First-principles data

Within RPBE on rescaled PBEsol geometries, silicon as a solute on the (111) face of cubic Co (Fm3̄m) ((332) vicinal, no reconstruction, step B (close-packed, triangular microfacet), 11.3 Å terraces, 1 Si/7.3 Å of step) (remark: the same calculation in r2SCAN+rVV10 missed its lab check) is found to have a step binding energy (most stable step site vs. most stable terrace site, positive if the step is favored) of 0.11 eV, a change in step energy per unit length on moving Si from the terrace to the step of -15 meV/Å, a dilute-limit Boltzmann estimate of log10(best step site occupancy/best terrace site occupancy) at 25 °C of 1.9, a dilute-limit Boltzmann estimate of log10(best step site occupancy/best terrace site occupancy) at 200 °C of 1.2 and a dilute-limit Boltzmann estimate of log10(best step site occupancy/best terrace site occupancy) at 400 °C of 0.9.
Copper as a solute on the (111) face of cubic Ir (Fm3̄m) ((332) vicinal, no reconstruction, step B (close-packed, triangular microfacet), 12.5 Å terraces, 1 Cu/8.1 Å of step) was studied in r2SCAN+rVV10 on rescaled PBEsol geometries (remark: this method missed its lab check), where its step binding energy (most stable step site vs. most stable terrace site, positive if the step is favored) equals 0.49 eV, its change in step energy per unit length on moving Cu from the terrace to the step equals -60 meV/Å, its dilute-limit Boltzmann estimate of log10(best step site occupancy/best terrace site occupancy) at 25 °C equals 8.3, its dilute-limit Boltzmann estimate of log10(best step site occupancy/best terrace site occupancy) at 200 °C equals 5.2 and its dilute-limit Boltzmann estimate of log10(best step site occupancy/best terrace site occupancy) at 400 °C equals 3.7.
I atom adsorption on the (0001) surface of hexagonal Ru (P6₃/mmc) (A step (close-packed, square microfacet) of the unreconstructed stepped (011̄9) surface, 10.5 Å mean terrace width, A/B steps alternating, 1 I every 8.1 Å along the step) was studied in PBEsol (remark: the same calculation in r2SCAN+rVV10 missed its lab check), where its step binding energy (most stable step site vs. most stable terrace site, positive if the step is favored) equals 0.20 eV, its change in step energy per unit length on moving I from the terrace to the step equals -25 meV/Å, its dilute-limit Boltzmann estimate of log10(best step site occupancy/best terrace site occupancy) at 25 °C equals 3.4, its dilute-limit Boltzmann estimate of log10(best step site occupancy/best terrace site occupancy) at 200 °C equals 2.1 and its dilute-limit Boltzmann estimate of log10(best step site occupancy/best terrace site occupancy) at 400 °C equals 1.5.
Within LDA on rescaled PBEsol geometries, the solute Mo on the (111) surface of Rh (Fm-3m) (unreconstructed, with the B step (close-packed, with a triangular microfacet), on the vicinal (332) surface with terraces 12.3 Å wide, one Mo per 8.0 Å of step) (remark: the same calculation in r2SCAN+rVV10 missed its lab check) is found to have a step binding energy (most stable step site vs. most stable terrace site, positive if the step is favored) of 0.43 eV, a change in step energy per unit length on moving Mo from the terrace to the step of -54 meV/Å, a dilute-limit Boltzmann estimate of log10(best step site occupancy/best terrace site occupancy) at 25 °C of 7.3, a dilute-limit Boltzmann estimate of log10(best step site occupancy/best terrace site occupancy) at 200 °C of 4.6 and a dilute-limit Boltzmann estimate of log10(best step site occupancy/best terrace site occupancy) at 400 °C of 3.2.
C atom adsorption on the (100) surface of cubic NTi (Fm3̄m) (on unreconstructed stepped (501) with 10.5 Å terraces and step edges parallel to [010], one C every 8.4 Å along the step direction) was studied in PBEsol (remark: the same calculation in r2SCAN+rVV10 missed its lab check; the surface rearranges with the guest at the step, so a lower structure may exist), where its step binding energy (most stable step site vs. most stable terrace site, positive if the step is favored) equals 1.23 eV, its change in step energy per unit length on moving C from the terrace to the step equals -146 meV/Å, its dilute-limit Boltzmann estimate of log10(best step site occupancy/best terrace site occupancy) at 25 °C equals 20.7, its dilute-limit Boltzmann estimate of log10(best step site occupancy/best terrace site occupancy) at 200 °C equals 13.1 and its dilute-limit Boltzmann estimate of log10(best step site occupancy/best terrace site occupancy) at 400 °C equals 9.2.
Within PBEsol, adsorbed atomic O on the (111) surface of Al (Fm-3m) (unreconstructed, with the B step (close-packed, with a triangular microfacet), on the vicinal (332) surface with terraces 13.1 Å wide, one O per 8.5 Å of step) (remark: the same calculation in r2SCAN+rVV10 missed its lab check; the binding is too near zero to tell its sign) is found to have a step binding energy (most stable step site vs. most stable terrace site, positive if the step is favored) of -0.02 eV, a change in step energy per unit length on moving O from the terrace to the step of 3 meV/Å, a dilute-limit Boltzmann estimate of log10(best step site occupancy/best terrace site occupancy) at 25 °C of -0.4, a dilute-limit Boltzmann estimate of log10(best step site occupancy/best terrace site occupancy) at 200 °C of -0.3 and a dilute-limit Boltzmann estimate of log10(best step site occupancy/best terrace site occupancy) at 400 °C of -0.2.
Within r2SCAN+rVV10 on rescaled PBEsol geometries, C atom adsorption on the (110) surface of cubic W (Im3̄m) (on unreconstructed stepped (5 4 1̄) with 11.6 Å terraces and step edges parallel to [11̄1], one C every 8.2 Å along the step direction) (remark: this method missed its lab check) is found to have a step binding energy (most stable step site vs. most stable terrace site, positive if the step is favored) of -0.23 eV, a change in step energy per unit length on moving C from the terrace to the step of 28 meV/Å, a dilute-limit Boltzmann estimate of log10(best step site occupancy/best terrace site occupancy) at 25 °C of -3.9, a dilute-limit Boltzmann estimate of log10(best step site occupancy/best terrace site occupancy) at 200 °C of -2.4 and a dilute-limit Boltzmann estimate of log10(best step site occupancy/best terrace site occupancy) at 400 °C of -1.7.